hafnium titanium sulfide (HfTiS4) (space group P-3m1, #164), Sb_{Hf} center, 25% Sb; PBE (remark: doubtful: the moment doesn't fit the electron count, so bands are partly filled on this k-mesh); total spin magnetic moment of the cell: 0.526 μ_B; largest local magnetic moment (spin contribution): 0.076 μ_B
ilmenite-type cadmium metastannate(0001), 10.0 Å film; PBEsol; surface formation energy: 0.6 J/m²